First-principles data

Within r²SCAN+rVV10//rev-vdW-DF2, the reaction Si2* → 2 Si* on Si-terminated CoSi2(111) (remark: the same calculation in rev-vdW-DF2 missed its lab check) is found to have an activation barrier from the adsorbed reactant of 0.30 eV. the reaction AlCpCl2* → AlCl2* + (Cp)* on Al/Ir-terminated IrAl(110) was studied in RPBE//rev-vdW-DF2, where its activation barrier from the adsorbed reactant equals 0.81 eV and its energy of the transition state relative to the gas-phase reactant equals -0.52 eV. Within RPBE//rev-vdW-DF2, Rh(CH2CHCH2)(CO)2 dissociation into Rh(CH2CHCH2)(CO) and CO on the Si-terminated (011) surface of MnP-type RhSi (lattice axes b < a < c) is found to have an activation barrier from the adsorbed reactant of 0.41 eV and an energy of the transition state relative to the gas-phase reactant of -0.63 eV. Within r²SCAN+rVV10//rev-vdW-DF2, the reaction Ru(CH2C(CH)CH2)(CO)3* → Ru(CO)3* + CH2C(CH)CH2* on Ru/Si-terminated CsCl-type RuSi(110) (remark: the same calculation in rev-vdW-DF2 missed its lab check) is found to have an activation barrier from the adsorbed reactant of 0.83 eV.